First-principles data

Formula	Space group	Method	Result
Bi1 K1 Na2	No. 225	r2SCAN + spin-orbit coupling	valence spin splitting 0.00 meV; valence spin splitting coefficient α 0.00 eV Å; conduction spin splitting 0.00 meV; conduction spin splitting coefficient α 0.00 eV Å
CaWO4	I41/amd	r2SCAN + spin-orbit coupling	valence spin splitting 0.00 meV; valence spin splitting coefficient α 0.00 eV Å; conduction spin splitting 0.00 meV; conduction spin splitting coefficient α 0.00 eV Å
O3 Pb2	No. 31	r2SCAN + spin-orbit coupling	valence spin splitting 2 meV; conduction spin splitting 0.00 meV; conduction spin splitting coefficient α 0.09 eV Å
Ba6 Br2 Cl1 N3	No. 12	r2SCAN + spin-orbit coupling	valence spin splitting 0.00 meV; valence spin splitting coefficient α 0.00 eV Å; conduction spin splitting 0.00 meV; conduction spin splitting coefficient α 0.00 eV Å
Ga1 P1 S3 Se1	No. 1	r2SCAN + spin-orbit coupling	valence spin splitting 2 meV; valence spin splitting coefficient α 0.08 eV Å; conduction spin splitting 0.00 meV; conduction spin splitting coefficient α 0.06 eV Å
F6 Hg1 In1 Li1	No. 102	r2SCAN + spin-orbit coupling	valence spin splitting 0.00 meV; conduction spin splitting 0.00 meV
Ag1 Br2 Cu1	No. 8	r2SCAN + spin-orbit coupling	valence spin splitting 0.00 meV; valence spin splitting coefficient α 0.12 eV Å; conduction spin splitting 0.00 meV; conduction spin splitting coefficient α 0.05 eV Å
O3 Pb1 Ti1	No. 13	r2SCAN + spin-orbit coupling	valence spin splitting 0.00 meV; valence spin splitting coefficient α 0.00 eV Å; conduction spin splitting 0.00 meV; conduction spin splitting coefficient α 0.00 eV Å
Ba2BeAs2	Ibam	r2SCAN + spin-orbit coupling	valence spin splitting 0.00 meV; valence spin splitting coefficient α 0.00 eV Å; conduction spin splitting 0.00 meV; conduction spin splitting coefficient α 0.00 eV Å
Ca2Cd2As3	C2/m	r2SCAN + spin-orbit coupling	valence spin splitting 0.00 meV; valence spin splitting coefficient α 0.00 eV Å; conduction spin splitting 0.00 meV; conduction spin splitting coefficient α 0.00 eV Å
KAuCO3	Ibca	r2SCAN + spin-orbit coupling	valence spin splitting 0.00 meV; valence spin splitting coefficient α 0.00 eV Å; conduction spin splitting 0.00 meV; conduction spin splitting coefficient α 0.00 eV Å
Ca1 O7 U2	No. 166	r2SCAN + spin-orbit coupling	valence spin splitting 0.00 meV; valence spin splitting coefficient α 0.00 eV Å; conduction spin splitting 0.00 meV; conduction spin splitting coefficient α 0.00 eV Å
Au3 Fr1 K2 Sb2	No. 166	r2SCAN + spin-orbit coupling	valence spin splitting 0.00 meV; valence spin splitting coefficient α 0.00 eV Å; conduction spin splitting 0.00 meV; conduction spin splitting coefficient α 0.00 eV Å
Cl2 O6 Sr1	No. 43	r2SCAN + spin-orbit coupling	valence spin splitting 0.00 meV; conduction spin splitting 5 meV
ScP3O9	Cc	r2SCAN + spin-orbit coupling	valence spin splitting 0.00 meV; conduction spin splitting 0.00 meV
Ba4 Ir3 O12 Pa1	No. 166	r2SCAN + spin-orbit coupling	valence spin splitting 0.00 meV; valence spin splitting coefficient α 0.00 eV Å; conduction spin splitting 0.00 meV; conduction spin splitting coefficient α 0.00 eV Å
C16H14CaO8	C2/c	r2SCAN + spin-orbit coupling	valence spin splitting 0.00 meV; valence spin splitting coefficient α 0.00 eV Å; conduction spin splitting 0.00 meV; conduction spin splitting coefficient α 0.00 eV Å
Li<sub>2</sub>CrO<sub>4</sub>·2H<sub>2</sub>O	No. 19	r2SCAN + spin-orbit coupling	valence spin splitting 8 meV; conduction spin splitting 1 meV
Na3Li3MgBr8	R-3m	r2SCAN + spin-orbit coupling	valence spin splitting 0.00 meV; valence spin splitting coefficient α 0.00 eV Å; conduction spin splitting 0.00 meV; conduction spin splitting coefficient α 0.00 eV Å
Pd2 S4 Sr1	No. 11	r2SCAN + spin-orbit coupling	valence spin splitting 0.00 meV; valence spin splitting coefficient α 0.00 eV Å; conduction spin splitting 0.00 meV; conduction spin splitting coefficient α 0.00 eV Å
trigonal Tl<sub>2</sub>MoO<sub>4</sub>	-	r2SCAN + spin-orbit coupling	valence spin splitting 0.00 meV; valence spin splitting coefficient α 0.00 eV Å; conduction spin splitting 0.00 meV; conduction spin splitting coefficient α 0.00 eV Å
C<sub>14</sub>H<sub>6</sub>Br<sub>2</sub>O<sub>2</sub>	No. 2	r2SCAN + spin-orbit coupling	valence spin splitting 0.00 meV; valence spin splitting coefficient α 0.00 eV Å; conduction spin splitting 0.00 meV; conduction spin splitting coefficient α 0.00 eV Å
Cs1 F6 P1	No. 148	r2SCAN + spin-orbit coupling	valence spin splitting 0.00 meV; valence spin splitting coefficient α 0.00 eV Å; conduction spin splitting 0.00 meV; conduction spin splitting coefficient α 0.00 eV Å
C<sub>17</sub>H<sub>20</sub>Br<sub>2</sub>O	No. 4	r2SCAN + spin-orbit coupling	valence spin splitting 0.00 meV; conduction spin splitting 2 meV
Cs1 Cu1 Na2 O2	No. 58	r2SCAN + spin-orbit coupling	valence spin splitting 0.00 meV; valence spin splitting coefficient α 0.00 eV Å; conduction spin splitting 0.00 meV; conduction spin splitting coefficient α 0.00 eV Å
Cs1 F6 Tl1 Zn1	No. 74	r2SCAN + spin-orbit coupling	valence spin splitting 0.00 meV; valence spin splitting coefficient α 0.00 eV Å; conduction spin splitting 0.00 meV; conduction spin splitting coefficient α 0.00 eV Å
15R-SiC	No. 160	r2SCAN + spin-orbit coupling	valence spin splitting 0.00 meV; conduction spin splitting 0.00 meV
In1 Mg1 Sc1 Te3	No. 63	r2SCAN + spin-orbit coupling	valence spin splitting 0.00 meV; valence spin splitting coefficient α 0.00 eV Å; conduction spin splitting 0.00 meV; conduction spin splitting coefficient α 0.00 eV Å
Hg1 K1 O2 Rb1	No. 107	r2SCAN + spin-orbit coupling	valence spin splitting 0.00 meV; conduction spin splitting 15 meV
Cl5 K1 Li1 Sc1	No. 15	r2SCAN + spin-orbit coupling	valence spin splitting 0.00 meV; valence spin splitting coefficient α 0.00 eV Å; conduction spin splitting 0.00 meV; conduction spin splitting coefficient α 0.00 eV Å
Cs3 K1 S4	No. 71	r2SCAN + spin-orbit coupling	valence spin splitting 0.00 meV; valence spin splitting coefficient α 0.00 eV Å; conduction spin splitting 0.00 meV; conduction spin splitting coefficient α 0.00 eV Å
K2 Se4 W1	No. 62	r2SCAN + spin-orbit coupling	valence spin splitting 0.00 meV; valence spin splitting coefficient α 0.00 eV Å; conduction spin splitting 0.00 meV; conduction spin splitting coefficient α 0.00 eV Å